Simulation summary

## reaction Ru(C2H5)Cp(CO)2* → Ru(cyclo[CCHCHCHCH])(C2H5)(CO)2* + H* on Ru(0001) precovered with 5.0 C2H5 per nm², 1.59 nm² cell
harmonic transition-state theory on RPBE//rev-vdW-DF2 results
remark: the layer rearranges into a higher form than its reference, and a lower one may exist; the search may have missed a lower arrangement of the layer; may be too fast, as any rise to the separated fragments isn't counted; the reactant is unbound in this method, so this means little
lg(k_fwd/s⁻¹) at 200 °C: 6.5
lg(k_fwd/s⁻¹) at 300 °C: 7.7
lg(k_fwd/s⁻¹) at 400 °C: 8.5

## surface step MoO2Br2* + H* → MoO2Br* + HBr* on an Mo(110) slab carrying 10.7 preadsorbed H atoms per nm², 1.12 nm² cell
harmonic transition-state theory on r2SCAN+rVV10//rev-vdW-DF2 results
remark: the same calculation in rev-vdW-DF2 missed its lab check on clean surfaces' barriers; it may split as it lands; only an estimate, as no saddle converged; may be too fast, as any rise to the separated fragments isn't counted
log10 of the forward rate constant in site⁻¹ s⁻¹ at 200 °C and unit coverages: -16.7
log10 of the forward rate constant in site⁻¹ s⁻¹ at 300 °C and unit coverages: -11.0
log10 of the forward rate constant in site⁻¹ s⁻¹ at 400 °C and unit coverages: -7.1

## CH3CH2OH* dissociation to CH2CH2OH* + H* on Cl/Rh(111) with 6.0 Cl atoms/nm², 1.01 nm² cell
harmonic transition-state theory on rev-vdW-DF2 results
remark: this method missed its lab check on clean surfaces' barriers
lg(k_fwd/s⁻¹) at 200 °C: 4.1
lg(k_fwd/s⁻¹) at 300 °C: 5.4
lg(k_fwd/s⁻¹) at 400 °C: 6.3
common logarithm of the rate constant of the back reaction in s⁻¹ per site, at 300 °C and unit coverages: 9.1

## NH2* dissociation to NH* + H* at the (211) surface of iridium
harmonic transition-state theory on RPBE//rev-vdW-DF2 results
lg(k_fwd/s⁻¹) at 200 °C: -0.8
lg(k_fwd/s⁻¹) at 300 °C: 1.6
lg(k_fwd/s⁻¹) at 400 °C: 3.4
common logarithm of the rate constant of the back reaction in s⁻¹ per site, at 300 °C and unit coverages: 1.2

## the reaction SiF* + H* → HF* + Si* on Mo/Si-terminated tetragonal MoSi2(110)
harmonic transition-state theory on rev-vdW-DF2 results
remark: this method missed its lab check on barriers; a lower path, on which other bonds change too, may exist
log10 of the forward rate constant in site⁻¹ s⁻¹ at 200 °C and unit coverages: -7.7
log10 of the forward rate constant in site⁻¹ s⁻¹ at 300 °C and unit coverages: -4.1
log10 of the forward rate constant in site⁻¹ s⁻¹ at 400 °C and unit coverages: -1.5
common logarithm of the rate constant of the back reaction in s⁻¹ per site, at 300 °C and unit coverages: 5.7